| Compound | Space group | Case | Theory | Remark | Result | measured |
|---|---|---|---|---|---|---|
| LiMnPO4 | Pnma | +3% uniaxial strain along [001] | DFT-PBEsol | not the ground state | hole mass (harmonic mean over directions) 3.043 m_e; largest spin moment on one atom 4.505 μB; energy relative to the unstrained cell 3.768 meV/atom; uniaxial stress, positive in tension 4.078 GPa | unstrained LiMnPO4 (olivine, Pnma): ordered moment 5.2 μB (for Mn, neutron diffraction) |
| AgH4AsO4 | P2/m, monoclinic | - | vdW-DF2 | - | hole mass (harmonic mean over directions) 1.445 m_e | - |
| Sr2AlSbO6 | Fm-3m | at 5 GPa | PBE+D4 | doubtful | hole mass (harmonic mean over directions) 0.919 m_e | - |
| CdHgZn2S4 | Cm | - | DFT-PBEsol | - | hole mass (harmonic mean over directions) 0.278 m_e | - |
| SiGe | Imm2, orthorhombic | - | DFT (r2SCAN) | - | hole mass (harmonic mean over directions) 0.161 m_e | - |
| Al7N2P3As2 | Cm, monoclinic | - | DFT (LDA) | - | hole mass (harmonic mean over directions) 0.473 m_e | - |
| Sr2BiNbO6 | Pmm2 | on the lattice of Ba2BiNbO6 | DFT-PBEsol | doubtful | hole mass (harmonic mean over directions) 1.062 m_e | - |
| Pb2CdCl6 | I4/mmm, tetragonal | - | DFT-PBE | - | hole mass (harmonic mean over directions) 1.994 m_e | - |
| Ge2HfN4 | Pm, monoclinic | +4.5% (010) biaxial strain | DFT-PBE | doubtful | hole mass (harmonic mean over directions) 1.458 m_e | - |
| SnSi7Ge8 | Cm, monoclinic | +1.2% (100) biaxial strain | GFN1-xTB (tight binding) | - | hole mass (harmonic mean over directions) 0.182 m_e; energy relative to the unstrained cell 3.114 meV/atom; mean in-plane stress, positive in tension 1.724 GPa | - |
| Pb2SSe | - | ultrathin sheet, biaxially strained in plane by +2% | vdW-DF-cx | doubtful | hole mass (harmonic mean over directions) 0.225 m_e | - |
| Al4MgZnS8 | F-43m, cubic | - | DFT-PBEsol | - | hole mass (harmonic mean over directions) 0.694 m_e | - |
| In2GaScN4 | Pm, monoclinic | - | rSCAN | - | hole mass (harmonic mean over directions) 0.450 m_e | - |
| InGaAlP3 | Cm, monoclinic | +1.6% (100) biaxial strain | DFT-PBEsol | - | hole mass (harmonic mean over directions) 0.232 m_e; energy relative to the unstrained cell 5.372 meV/atom; mean in-plane stress, positive in tension 2.489 GPa | - |
| In2SiGeO7 | Cm, monoclinic | - | DFT-PBEsol | doubtful | hole mass (harmonic mean over directions) 2.314 m_e | - |
| CdZnS2 | P-4m2, tetragonal | uniaxial [110] strain of +2% | DFT-PBEsol | - | hole mass (harmonic mean over directions) 0.327 m_e; energy relative to the unstrained cell 0.961 meV/atom; uniaxial stress, positive in tension 0.765 GPa | - |
| Ca2InTaO6 | P4/mmm, tetragonal | - | r2SCAN+rVV10 | - | hole mass (harmonic mean over directions) 0.629 m_e | - |
| lanthanum scandate | P2/m, monoclinic | - | DFT (r2SCAN) | - | hole mass (harmonic mean over directions) 1.587 m_e | - |
| K2BaGeO4 | I-4, tetragonal | at p = 3 GPa | DFT-PBEsol | - | hole mass (harmonic mean over directions) 2.670 m_e | - |
| HfZrTiS6 | R3 | - | rSCAN | - | hole mass (harmonic mean over directions) 0.552 m_e | - |
| Lu4O3Se3 | Cm, monoclinic | - | revPBE+D3(BJ) | - | hole mass (harmonic mean over directions) 0.459 m_e | - |
| sodium hexafluoroantimonate | Fm-3m, cubic | uniaxial [110] strain of +1.6% | RPBE | doubtful | hole mass (harmonic mean over directions) 5.301 m_e | - |
| ScGaSb2 | P3m1, trigonal | - | DFT-PBE | - | hole mass (harmonic mean over directions) 0.229 m_e | - |
| KFeTe2 | C2/c, monoclinic | - | DFT-PBE | doubtful: the gap is so narrow that the bands may be inverted | hole mass (harmonic mean over directions) 0.794 m_e | - |
| SrPbZr2O6 | Amm2 | - | DFT-PBEsol | - | hole mass (harmonic mean over directions) 0.704 m_e | - |
| cesium niobate | P4mm, tetragonal | - | DFT-PBE | doubtful | hole mass (harmonic mean over directions) 1.646 m_e | - |
| zirconium silicate | I41/amd, tetragonal | +1% (100) biaxial strain | DFT-PBE | - | hole mass (harmonic mean over directions) 2.279 m_e | - |
| Mg3CdGe2Si2N8 | P1 | - | DFT-PBE | - | hole mass (harmonic mean over directions) 1.208 m_e | - |
| NaNbSeS | P-6m2, hexagonal | uniaxial [0001] strain of -2.25% | PBE+rVV10L | - | hole mass (harmonic mean over directions) 0.628 m_e | - |
| Sr2HfTiO6 | P4/mmm, tetragonal | at p = 5 GPa | DFT-PBEsol | doubtful | hole mass (harmonic mean over directions) 1.204 m_e | - |
| Pb4SSe3 | Imma, orthorhombic | - | SCAN | - | hole mass (harmonic mean over directions) 0.112 m_e | - |
| Al5InN6 | P4/mmm | - | DFT-PBEsol | - | hole mass (harmonic mean over directions) 0.446 m_e | - |